{"formula": "Br2 I4 Sn3", "sg": "Fddd, orthorhombic", "xc": "r2SCAN+rVV10", "total magnetic moment per atom [μ_B/atom]": 0.00}
{"formula": "(021)-oriented Pt1 S2 Y4 surface", "sg": "Cmcm, orthorhombic", "xc": "r2SCAN", "surface energy σ [J m⁻²]": 1.01}
{"formula": "(210)-oriented Ba1 Ge1 Pt1 surface", "sg": "P2_13, cubic", "xc": "r2SCAN", "electron work function [eV]": 3.08}
{"formula": "HoAsO4", "sg": "I41/a", "xc": "r2SCAN+rVV10", "bulk modulus K [GPa]": 174}
{"formula": "SnH6C2P2O6", "sg": "R-3", "xc": "r2SCAN+rVV10", "E_form [eV/atom]": -1.27}
{"formula": "Ca1 O8 V4", "sg": "Cm, monoclinic", "xc": "r2SCAN+U", "shear modulus [GPa]": 38, "Young's modulus [GPa]": 96}
{"formula": "Bi1 Cs3", "sg": "Pm-3m, cubic", "xc": "HSE06", "E_form [eV/atom]": -0.24}
{"formula": "NaSb3O8", "sg": "P21/c", "case": "(111) surface", "xc": "r2SCAN", "surface energy σ [J m⁻²]": 1.08}